Calculated properties

hybrid DFT (HSE06) run on ordered Hf0.5Zr0.5O2 (space group Pc, monoclinic), (Sr_Hf–V_O) defect complex, polar orthorhombic phase, Hf and Zr in alternate (001) planes, charge -1, spin 1/2, on the O site with 2 Hf and 1 Zr at a mean 2.11 Å, about C1 symmetry, nucleus: Sr with 7 O at 2.33 to 2.89 Å, part of the defect, 3.67 Å from the atom with the most spin (remark: the isotropic part lacks core polarization) finished: strontium-87 Fermi-contact hyperfine coupling = -58.3 MHz, ⁸⁷Sr anisotropic hyperfine coupling b (A∥ = a + 2b) = -6.55 MHz
r2SCAN on HSE06 geometries run on antiferrodistortive strontium titanate, (Al_Ti–H_i) defect complex, charge +1, spin 1/2, about C1 symmetry, nucleus: Sr with 1 H at 2.44 Å and 11 O at 2.54 to 2.87 Å, 2.85 Å from the atom with the most spin (remark: some of the distortion may be the host's own; the isotropic part lacks core polarization) finished: strontium-87 Fermi-contact hyperfine coupling = 5.04 MHz, ⁸⁷Sr anisotropic hyperfine coupling b (A∥ = a + 2b) = 0.29 MHz